DFT results

crystal & space group & functional & result \\
\hline
BaCaTc$_2$O$_6$ & I4/mcm & DFT-r2SCAN & ρ 6.23 g/cm^3; energy relative to the most stable decomposition products 53 meV per atom; atomisation energy per atom 5.74 eV/atom \\
strontium digermanide & Cmmm & DFT-r2SCAN & ρ 5.03 g/cm^3; energy relative to the most stable decomposition products 52 meV per atom; atomisation energy per atom 3.70 eV/atom; DOS(E$_F$) 0.31 per eV per atom \\
BaAgF4 & I4/mcm & r²SCAN+rVV10 & ρ 5.13 g/cm^3; energy relative to the most stable decomposition products 1 meV per atom; atomisation energy per atom 4.27 eV/atom \\
Ca$_3$CdPb$_2$ & Cmmm & DFT-PBE & ρ 6.01 g/cm^3; energy relative to the most stable decomposition products 23 meV per atom; atomisation energy per atom 2.55 eV/atom; DOS(E$_F$) 0.43 per eV per atom \\
Cr$_8$O$_{21}$ & P1 & r²SCAN+U & ρ 2.70 g/cm^3; energy relative to the most stable decomposition products 71 meV per atom \\
BeB2N2 & P63/mmc & DFT-r2SCAN & ρ 3.20 g/cm^3; energy relative to the most stable decomposition products 512 meV per atom; atomisation energy per atom 5.79 eV/atom \\
AgGaSiTe$_4$ & I$\bar{4}$ & DFT-r2SCAN & ρ 5.47 g/cm^3; energy relative to the most stable decomposition products -6 meV per atom; atomisation energy per atom 3.02 eV/atom \\
K$_2$Cu$_2$TiSe$_4$ & P4$_2$/mcm & DFT-PBE & ρ 4.15 g/cm^3; atomisation energy per atom 3.69 eV/atom \\
K$_4$TlI$_5$ & C222$_1$ & DFT-PBE & ρ 3.58 g/cm^3; energy relative to the most stable decomposition products 17 meV per atom; atomisation energy per atom 2.53 eV/atom \\
Li$_3$Fe$_2$O$_5$ & P$\bar{1}$ & r²SCAN+U & ρ 4.02 g/cm^3; energy relative to the most stable decomposition products 19 meV per atom \\
W4Mo4C3 & P2/m & DFT-r2SCAN & ρ 13.30 g/cm^3; energy relative to the most stable decomposition products 113 meV per atom; atomisation energy per atom 7.01 eV/atom; DOS(E$_F$) 0.60 per eV per atom \\
K$_2$OsTaO$_6$ & Imma & r²SCAN+rVV10 & ρ 6.34 g/cm^3; atomisation energy per atom 5.76 eV/atom \\